RbKAgSb in P2_1/m
functional: r²SCAN with spin–orbit coupling
band gap E_g including spin-orbit coupling (r2SCAN): 1.39 eV

Ta2Co3Rh3 in Pmmm
functional: DFT-r2SCAN
absolute value of the spin moment μ_S at the Ta site (SOC included): 0.25 μB
net μ_spin (SOC): 3.49 μB per formula unit